Simulation summary

At the DFT-PBE level, hexagonal Pr2O3 (biaxial ε∥ = -2%, (10-10) plane) shows a net spin moment of 0.8 μB/atom.
At the DFT-PBE level, hexagonal Zr2Ni3Si in No. 194 shows a maximum atom-resolved spin moment of 0.000 μ_B.
When unstrained WO3 (P21/c) is measured, the electron mass is 0.9 m_e (298 K, approximate value). According to DFT-PBE, monoclinic WO3 in P21/c (+1.6% biaxial strain in the (001) plane, other dimensions held) has an electron effective mass of 0.48 m0.
At the SevenNet-l3i5 (machine-learned potential) level, hexagonal Ta3Al3C5 in No. 194 shows a GH of 82.36 GPa, a polycrystalline Young's modulus (Hill) of 218.3 GPa, an elastic tensor component C11 of 340.9 GPa, an elastic tensor component C12 of 196.2 GPa, an elastic tensor component C13 of 135.1 GPa and an elastic tensor component C33 of 284.8 GPa.
At the DFT-PBEsol level, Bi2FeAlO6 in R3 (+0.75% uniaxial strain along [0001]) (remark: not the ground state) shows an average lateral strain of -0.112 %.
At the DFT-PBE level, L12-ordered Pt3Ni (+1% biaxial (001) strain at constant perpendicular cell length) shows a near-Fermi-level density of states (DOS, window half-width ≈ 0.4 eV) of 1.489 states/eV per atom, a maximum atom-resolved spin moment of 0.893 μ_B, an elastic strain energy of 4.556 meV atom⁻¹ and an average in-plane normal stress (+ tensile, − compressive) of 4.760 GPa.
According to DFT (LDA), 4H-GeC (biaxial ε∥ = -1%, (0001) plane) has an average volume per atom of 11 A^3/atom.
According to DFT-HSE06, trigonal In2PAs in No. 156 (P3m1 atomic arrangement with 33% mixed pairs) has a theoretical energy band gap of 0.9 eV.